First-principles data

P63mc InN(11-20) on Cmc21 Sr2Nb2O7(010) | r2SCAN+rVV10 | work of separation 0.743 J/m² | shortest distance across 2.25 Å | interface dipole 0.487 eV
MgSe(100) grown on Ba3GeO(010) | r2SCAN+rVV10 | work of separation 0.703 J/m² | shortest distance across 1.93 Å | interface dipole 1.31 eV
Im-3m Na(100) on I4/mcm Hf2Si(001) | r2SCAN+rVV10 | work of separation 1.31 J/m² | shortest distance across 3.25 Å | contact potential -1.65 eV
P2/c ZnWO4(110) on Cmc21 BaZnF4(010) | r2SCAN+rVV10 | work of separation 0.640 J/m² | shortest distance across 1.98 Å | interface dipole 0.697 eV
Pt(111) grown on Ba5Ta4O15(0001) | r2SCAN+rVV10 (remark: this method failed a lab check: work of separation) | work of separation 0.793 J/m²
Al(111) grown on Ta2Ni(110) | r2SCAN+rVV10 | work of separation 5.09 J/m² | shortest distance across 2.36 Å | contact potential -0.239 eV
Te2O5(100) grown on PbCl2(001) | r2SCAN+rVV10 | work of separation 0.475 J/m² | shortest distance across 2.86 Å | interface dipole -0.0587 eV
Al(100) grown on SrHCl(001) | r2SCAN+rVV10 (remark: this method failed a lab check: work of separation) | work of separation 0.246 J/m²